Simulation summary

Formula; Space group; System; Method; Remark; Result
wurtzite GaN; P63mc; vacancy of Ga next to a vacancy of N, in its lowest form at each charge; r2SCAN; not checked against measurements; "relaxation volume in charge state 0 7.5 Å3; biaxial strain coefficient of the formation energy, (001) plane, tensile strain positive, charge state q = 0 -144 meV/%; minimum ∂E_form/∂ε over orientations, uniaxial tension along [100] with lateral relaxation, charge state 0 -68 meV/%; highest slope of formation energy vs. tensile strain among defect orientations, uniaxial stress along [100], charge 0 -39 meV/%"
zinc-blende indium(III) phosphide; -; vacant In site, minimum-energy configuration at every charge state; HSE06; -; "defect relaxation volume in charge state -3 at EF = E_VBM -19.1 Å3; relaxation volume at charge -3, Fermi level at the bottom of the conduction band -61.6 Å3; ∂E^f/∂ε_biax, (001) plane, tensile ε > 0, q = -3, EF = VBM 77 meV/%; dE^f/dε under [110] uniaxial tension, charge state -3, EF = EV 38 meV/%"
B2 ruthenium aluminide; Pm3̄m; Rh-for-Al substitution; PBEsol; not checked against measurements; "relaxation volume 1.7 Å3; rate of change of formation energy with (001) in-plane biaxial tensile strain -24 meV/%; strain derivative of the defect formation energy under uniaxial tension along [100] -8 meV/%"
cubic diamond (carbon); -; substitutional Ru, minimum-energy configuration at every charge state; DD-r2SCAN; -; "defect relaxation volume in charge state +1 at EF = E_VBM 12.3 Å3; relaxation volume at charge +1, Fermi level at the bottom of the conduction band 13.2 Å3; min. slope of formation energy vs. (001) biaxial tensile strain across orientational variants of the defect, q = +1, EF = VBM -671 meV/%; maximum dE_f/dε over defect orientations for biaxial tensile strain in the (001) plane, q = +1, EF at the VBM -590 meV/%; strain derivative of the defect formation energy for uniaxial stress along [110] (tensile strain positive), charge state +1, EF at the VBM, minimum over defect orientations -332 meV/%; formation energy change per unit tensile strain under [110] uniaxial stress, highest value over orientations, q = +1, EF at the valence band maximum -292 meV/%"
HZO; Pc; vacant Zr site neighboring an interstitial H atom, ordered alloy, ground-state structure in each charge state; DD-r2SCAN; not checked against measurements; "defect relaxation volume in charge state -3 at EF = E_VBM 6.7 Å3; relaxation volume at charge -3, Fermi level at the bottom of the conduction band 0.3 Å3; ∂E^f/∂ε_biax, (001) plane, tensile ε > 0, q = -3, EF = VBM -59 meV/%; dE^f/dε under [100] uniaxial tension, charge state -3, EF = EV 32 meV/%"
Ru₂Al₃; I4/mmm; W-for-Al substitution, 4e sublattice of Al; r2SCAN; -; "ΔV_rel, 245-site supercell 4.4 Å3; nearest defect atom–Ru distance 2.51 Å; Q_Bader(W), defect atom 0.36 e"
wurtzite aluminum nitride; P6₃mc; Ge-for-Al substitution neighboring a vacant N site, minimum-energy configuration at every charge state; r2SCAN; not checked against measurements; "defect relaxation volume in charge state +1 at EF = E_VBM 1.2 Å3; relaxation volume at charge +1, Fermi level at the bottom of the conduction band 8.0 Å3; ∂E^f/∂ε_biax, (001) plane, tensile ε > 0, q = +1, EF = VBM 62 meV/%; strain derivative of the defect formation energy for uniaxial stress along [100] (tensile strain positive), charge state +1, EF at the VBM, minimum over defect orientations 0 meV/%; formation energy change per unit tensile strain under [100] uniaxial stress, highest value over orientations, q = +1, EF at the valence band maximum 66 meV/%"
hexagonal close-packed titanium; -; substitutional Zn; r2SCAN; the same calculation in PBEsol missed its lab check; "relaxation volume -4.0 Å3; rate of change of formation energy with (001) in-plane biaxial tensile strain 53 meV/%; strain derivative of the defect formation energy under uniaxial tension along [100] 16 meV/%"